First-principles data

[r²SCAN] AgCu2Al (R3m), at 4.5 GPa: volume change = -3.059 %